First-principles data

crystal, symmetry, case, functional, result, expt.
AlTe, Fm-3m, constrained to the GaTe lattice, r²SCAN+SOC, DOS near E_F (about ±0.2 eV) 0.440 states/eV per atom, -
hexagonal Si2Ta, -, -, DFT (PBEsol), resistivity ρ at 300 K 31.9 μΩ cm, resistivity = 46.1 μΩ cm (bulk cast sputtering target)
Ge6O8Si, F-43m, -, sX-LDA, calculated energy band gap 2.97 eV, -
ordered Ta1.5Nb2.5Au, Amm2, under an applied pressure of 2 GPa, PET-MAD-S 1.6 (machine-learned potential), lowest q = 0 optical phonon frequency ν_opt (minus sign if imaginary) 27.11 1/cm, -